Experiment gives NbS3 (type II, P21/m) a band gap of 0.38 eV (Peierls gap 2Δ of the charge-density-wave state).
Q: What does r²SCAN+rVV10 give for niobium trisulfide (NbS$_{3}$) [P2$_{1}$/m]?
A: The calculated band gap is 0.0 eV.